Computed values

| compound | system | functional | remark | shortest bond length Al-Al [Å] | longest bond length Al-Al [Å] | bond length Al-F (to the adsorbate) [Å] |
|---|---|---|---|---|---|---|
| Al(111) (clean surface) | surface Al atom (bonded to 9 Al, and to F of the adsorbate; 0.3 Å above the adsorbate-free surface's top heavy atom; one of 3 alike) beside intact adsorbed MoF6, coverage 0.91 × 10¹⁴ cm⁻² | r2SCAN+rVV10 | at best metastable, as a reacted form is lower | 2.79 | 2.99 | 1.78 |